Simulation summary

Crystal  Symmetry  Functional  Shear modulus [GPa]  Young's modulus [GPa]  experimental value
weberite cadmium pyroantimonate  -  DFT (r2SCAN)  87  223  -
AgZn15Sn16Sb32  P-4  DFT-PBEsol  22  56  -
orthorhombic Hf4Bi3Te  Pmmn, no. 59  DFT (r2SCAN)  20  50  -
cubic ordered In0.875Ga0.125As  F-43m, no. 216  r2SCAN+rVV10  30  77  -
cubic Ta7Al  Im-3m, no. 229  DFT (r2SCAN)  57  156  -
alpha-bismuth triselenide  -  r2SCAN+rVV10  20  51  Bi2Se3 (R-3m): Young's modulus 70 GPa (film, on c-plane sapphire, approximate, Berkovich nanoindentation)
Mo3Co3N  Fd-3m  r2SCAN+rVV10  111  293  -
ZnMnO3  R-3  r2SCAN+U+rVV10  67  180  -
orthorhombic NaLuTi2O6  Pmn2_1, no. 31  DFT (r2SCAN)  88  227  -
monoclinic Ta2NbTe6  C2/m, no. 12  r2SCAN+rVV10  26  65  -
monoclinic FeZr7Mo8O32  C2, no. 5  r2SCAN+U  111  290  -
rhombohedral Rh3InSnSe2  R-3m, no. 166  r2SCAN+rVV10  62  158  -